Computed values

At the LAK on r2SCAN geometries level, an O atom (bonded to 1 In and 3 Zn at 1.90 to 2.27 Å) in amorphous InGaZnO₄ cooled from the melt at 270 K/ps (no defects, quench #3) (remark: such values missed their lab check; a learned potential made the glass) shows a quadrupole coupling C_Q of ¹⁷O of 1.33 MHz.